Computed values

When Rb4BaMn3F12 (Im-3m, #229) is calculated with r2SCAN+U, the number of 4p electrons per rubidium atom in filled states is 6.0, the normalized first moment of the occupied Rb 4p projected density of states about the VBM is -10.37 eV, the number of 5p electrons per barium atom in filled states is 5.9, the normalized first moment of the occupied Ba 5p projected density of states about the VBM is -11.44 eV, the number of 3d electrons per manganese atom in filled states is 5.1 and the normalized first moment of the occupied Mn 3d projected density of states about the VBM is -1.99 eV.
When Co2Ga5 (P63/mmc, #194) is calculated with DFT-r2SCAN, the number of 3d electrons per cobalt atom in filled states is 8.0, the occupied Co 3d band centre relative to E_F is -1.91 eV, the number of 4s electrons per gallium atom in filled states is 1.0, the occupied Ga 4s band centre relative to E_F is -6.91 eV, the number of 4p electrons per gallium atom in filled states is 2.1 and the occupied Ga 4p band centre relative to E_F is -4.70 eV.